Computed values

PtAl2 (Fm-3m), Ar trapped at a vacancy of Al by r²SCAN+rVV10 on rescaled r²SCAN geometries (remark: not checked against measurements; the lowest interstitial has a host atom off its site, which may take a high barrier to reach; in the undisturbed crystal it would dissolve less, bind to vacancies much more strongly and perhaps move faster) -> log10 of the vacancy-to-host-atom ratio at which half of the argon is trapped at 100 °C -15.6, log10 of the vacancy-to-host-atom ratio at which half of the argon is trapped at 400 °C -8.3, log10 of the vacancy-to-host-atom ratio at which half of the argon is trapped at 800 °C -5.0
Mo₃Si (#223), argon trapped by the silicon vacancy by RPBE on rescaled r²SCAN geometries (remark: not checked against measurements; the small cell strains the interstitial, raising its energy) -> log10 of the vacancy-to-host-atom ratio at which half of the argon is trapped at 100 °C -87.5, log10 of the vacancy-to-host-atom ratio at which half of the argon is trapped at 400 °C -49.1, log10 of the vacancy-to-host-atom ratio at which half of the argon is trapped at 800 °C -31.3
AlRh (#221), argon trapped by the aluminum vacancy by RPBE on rescaled r²SCAN geometries (remark: not checked against measurements; the small cell strains the interstitial, raising its energy) -> log10 of the vacancy-to-host-atom ratio at which half of the argon is trapped at 100 °C -88.3, log10 of the vacancy-to-host-atom ratio at which half of the argon is trapped at 400 °C -48.7, log10 of the vacancy-to-host-atom ratio at which half of the argon is trapped at 800 °C -30.4
TaN (#187), argon trapped by the tantalum vacancy by RPBE on rescaled r²SCAN geometries (remark: not checked against measurements; the small cell strains the interstitial, raising its energy; a lower, broken-up form of the interstitial isn't counted) -> log10 of the vacancy-to-host-atom ratio at which half of the argon is trapped at 100 °C -131.4, log10 of the vacancy-to-host-atom ratio at which half of the argon is trapped at 400 °C -72.8, log10 of the vacancy-to-host-atom ratio at which half of the argon is trapped at 800 °C -45.6